First-principles data

[r2SCAN with spin–orbit coupling] GaTeCl (space group No. 58), p-type carriers: Seebeck coefficient (1e+18 cm⁻³ doping, 900 K) = 631 μV K⁻¹, Seebeck coefficient (1e+19 cm⁻³ doping, 900 K) = 434 μV K⁻¹, Seebeck coefficient (1e+20 cm⁻³ doping, 900 K) = 248 μV K⁻¹, Seebeck coefficient (1e+21 cm⁻³ doping, 900 K) = 108 μV K⁻¹
[HSE06 with spin–orbit coupling] Rb₂NaRhF₆ (space group No. 225), p-type carriers (remark: The holes are so heavy that they may hop rather than move in bands, which the calculation assumes): Seebeck coefficient (1e+18 cm⁻³ doping, 900 K) = 854 μV K⁻¹, Seebeck coefficient (1e+19 cm⁻³ doping, 900 K) = 656 μV K⁻¹, Seebeck coefficient (1e+20 cm⁻³ doping, 900 K) = 457 μV K⁻¹, Seebeck coefficient (1e+21 cm⁻³ doping, 900 K) = 257 μV K⁻¹